Simulation summary

Compound; Space group; System; Theory; Remark; Quadrupole coupling eQVzz/h of ²⁷Al [MHz]; Net spin on the atom (in its Voronoi cell) [electrons]
alpha-Al₂O₃; R-3c; complex of a missing Al atom and a Ge-for-Al substitution, charge 0, spin 1, about C1 symmetry, nucleus: Al with 6 O at 1.82 to 2.00 Å, 1.93 Å from the atom with the most spin; PBEsol on HSE06 geometries; the ground state is unsure; 3.40; -0.003